Simulation summary

| Crystal | Symmetry | Case | observed | Theory | Remark | Result |
|---|---|---|---|---|---|---|
| HfFe6Ga6 | #71 | - | - | r²SCAN | - | largest atomic magnetic moment 2.53 μB; J_s 0.90 T; unsigned degree of spin polarisation at E_F 42 %; energetic preference for ferromagnetism over the lowest-lying alternative ordering 28 meV per magnetic atom |
| zinc-blende Ge0.5Si0.5 | - | (311) surface plane | - | r²SCAN+rVV10 | may be polar | surface energy per unit area 1.7 J/m^2 |
| Sc2InTe | #166 | - | - | r²SCAN | - | compression modulus 64 GPa |
| V6Mo5Fe | Immm | - | - | r²SCAN | - | lowest intraband plasma frequency over all polarization directions 5.38 eV; max. eigenvalue of the ω_p tensor 6.40 eV; ω_p,a 5.38 eV; ħω_p,b 6.40 eV; plasma frequency for light polarized along c 5.67 eV; rms Fermi velocity 5.46 10⁵ m/s |
| Tl2MoO4 | #5 | - | - | r²SCANh, of the electrons alone, at long wavelengths | - | Δn 0.061; index of refraction 2.021 |
| AuSe2 | #11 | - | - | HSE06 | - | atomic volume 25 A^3/atom |
| Zn2GeS4 | #121 | - | - | r²SCAN | - | ΔH_f -0.7 eV per atom |
| Ca3Nb4O12F2 | #166 | - | - | r²SCAN | - | shear modulus G 90 GPa; modulus of elasticity 221 GPa |
| Y3PdO | #62 | - | - | r²SCAN | - | mass density 6.23 g cm⁻³; E_hull (compound itself excluded from the hull) 15 meV per atom; cohesive energy 5.52 eV per atom; total DOS at the Fermi energy 0.75 per eV per atom |
| HfO2 | #137 | - | HfO2 (amorphous): band gap 5.7 eV (electron energy loss spectroscopy) | r²SCAN+rVV10 | - | computed electronic band gap 5.2 eV |
| Mg2HgZnSe4 | I-42m | - | - | r²SCAN's bands fitted to HSE06's (with spin-orbit coupling) | - | E_g of the adopted band structure in HSE06 with spin-orbit interaction 2.02 eV |
| Sc3PtAl3Ge2 | P-62m | - | - | the bands' velocities (r²SCAN, with PBEsol's spin-orbit correction) | - | ω_p (r2SCAN + SOC correction, if any) 3.11 eV |